Computed values

Formula; Functional; Barrier to non-radiative electron capture [eV]
Ca impurity in a 30 nm Ga19In17N36 layer; HSE06 configuration-coordinate curves, with band edges from PBE+U shifted to HSE06; 0.256